Q: What does r2SCAN give for GaSbP2 (space group P-4m2) (P = 1.5 GPa)?
A: The lowest q = 0 optical phonon frequency ν_opt (minus sign if imaginary) is 42.95 cm^-1.

Task: estimate the PBEsol result for ZnHgSeTe (space group P2) ((001)-plane biaxial strain: +1.5%).
Answer: strain-induced change in total energy 2.165 meV atom⁻¹ and average in-plane stress (tensile positive) 0.895 GPa

Task: estimate the LDA result for TiTa3Co8 (space group P3m1) (-0.75% uniaxial strain along [0001]).
Answer: average volume per atom 12 Å^3/atom

Task: estimate the PBEsol result for a sheet of NbWTe4.
Answer: cell length a 3.526 Å, unit-cell parameter b 6.112 Å, avg. NN distance rNN 2.724 Å, z_max − z_min of the atomic positions 3.831 Å, minimum first-shell coordination distance d_min of W 2.706 Å and longest center-to-vertex distance in the W coordination polyhedron 2.731 Å

Q: What does PBE give for AlZr2Ti (space group R-3m) (uniaxial strain ε = +0.8% along [11-20])?
A: The average volume per atom is 20 Å^3/atom.

Q: What does PBE give for 6H-silicon carbide (P63mc symmetry prior to optimization)?
A: The calculated bandgap is 2.0 eV.
As measured, it has a band gap of 2.9 eV (6H).

Task: estimate the PET-OMAD-S (machine-learned potential) result for In2SbBi (space group P21/m) ((001)-plane biaxial strain: +0.8%).
Answer: strain-induced change in total energy 0.387 meV atom⁻¹ and average in-plane stress (tensile positive) 0.254 GPa

Task: estimate the GFN1-xTB (tight binding) result for V4CN3 (space group Pm-3m) (uniaxial strain ε = -3.6% along [001]).
Answer: strain-induced change in total energy 8.846 meV atom⁻¹ and axial stress under uniaxial loading (tensile positive) -10.84 GPa

Q: What does HSE03 give for RbGe2AsBr2 (space group P-6m2) (remark: doubtful: the step to a band edge, which was taken from another method's bands, may not hold here)?
A: The calculated bandgap is 0.0 eV.

Q: What does r2SCAN+rVV10 give for alpha-lead monoxide ((001)-plane biaxial strain: +2.25%) (remark: doubtful)?
A: The harmonic mean of the directional hole effective masses is 2.148 m0.

Task: estimate the MACE-MPA-0 (machine-learned potential) result for Ta2LuYO8 (space group P2).
Answer: average volume per atom 13 Å^3/atom

Task: estimate the PBEsol+D3(BJ) result for Cd3Zn3STe5 (space group P3m1).
Answer: harmonic mean of the directional hole effective masses 0.232 m0

Q: What does PBEsol give for Ga3Te2S (space group P-3m1) (ordering with P3m1 symmetry, 17% of pairs unlike) (remark: doubtful: a label or description may not fit the structure that was computed)?
A: The D(E) averaged from about 0.4 eV below to about 0.4 eV above EF is 0.373 states/eV per atom and the energy difference ΔE with respect to the P-3m1 arrangement having 33% dissimilar-atom pairs is -7.623 meV atom⁻¹.

Q: What does GFN1-xTB (tight binding) give for Ga4AsP3 (space group P-43m) (uniaxial strain ε = +2.4% along [110])?
A: The average volume per atom is 23 Å^3/atom.

Task: estimate the PBE+U result for CrIr2O6 (space group P42/mnm).
Answer: cell length a 4.549 Å and c lattice constant 9.386 Å

Task: estimate the HSE06 result for YScN2 (space group P3m1) (lattice parameters set to ScInN2 values).
Answer: calculated bandgap 3.9 eV